We ran transition-state theory on optB88-vdW//r2SCAN+rVV10 on the reaction phenol → OPh* + H* (by O-H scission, opening one of the surface's Si-O bonds) on methylated amorphous SiO2 (a model of SiOCH), with 2.8 Si-CH3 and 1.4 OH per nm² (1.45 nm² cell, gas at 10 Pa) (remark: r2SCAN+rVV10 missed its lab check on sticking probabilities; one patch of a glass that a learned potential made; the slab may have a lower form) and found that its Arrhenius parameter Ea for the rate constant from the adsorbed state at 250 °C is 1.16 eV, its log10 of the rate constant from the adsorbed state in s⁻¹ at 250 °C is 1.3, its common logarithm of the rate coefficient for the reverse process (per second) at 250 °C is 3.3 and its base-10 logarithm of the per-site forward rate in s⁻¹ at 250 °C, assuming no reverse reaction is -3.0.